First-principles data

With HSE06 on r2SCAN geometries, we obtain for a Ga atom (bonded to 4 O; 3.40 Å from the defect) at interstitial H (charge -1; as a hydroxyl; nearest metals Zn at 2.3 Å, Zn at 2.5 Å, Zn at 2.6 Å, In at 2.7 Å and Ga at 3.3 Å) in InGaZnO$_{4}$ with an amorphous structure (remark: such values missed their lab check; a learned potential made the glass; it may ionize in a larger cell; metals trap two of the electrons, and in HSE06 such forms are almost never as stable as charge +1) a ⁷¹Ga NMR quadrupolar coupling parameter C_Q of 16.5 MHz.